Simulation summary

tetragonal SrCo$_{2}$Sb$_{2}$ [I4/mmm, no. 139] by PBEsol → ΔH$_{f}$ -0.38 eV per atom